DFT results

We ran r2SCAN+rVV10 on initially clean amorphous InGaZnO4 after adsorption of 3.4 HCl/nm² (1.16 nm² surface cell) (remark: a rebuilt layer, which a real surface needn't reach; from a provisional projection; one patch of a glass that a learned potential made) and found that its arithmetic mean of the Cl-Ga ICOHP over added Cl atoms bonded to 1 Ga is -7.19 eV and its mean chlorine–gallium bond order (ICOBI) for added chlorine bound to 1 Ga is 0.90.